{"compound": "4H-SiC", "system": "Cl_C-C_Si, 4H polytype, charge 0, spin 1/2, on the hexagonal site of C and the quasi-cubic site of Si, about Cs symmetry, nucleus: C with 4 Si at 1.88 to 1.89 Å, 4.4 Å from the atom with the most spin", "method": "DFT-HSE06", "A_iso(¹³C) [MHz]": 24.9, "dipolar part of the ¹³C hyperfine interaction, (A∥ − A_iso)/2 [MHz]": 1.40, "net unpaired spin inside the atomic Voronoi polyhedron [electrons]": 0.016, "local s-channel spin population (PAW-sphere projection) [electrons]": 0.004, "net p-electron spin within the atom's projector augmented-wave sphere [electrons]": 0.008}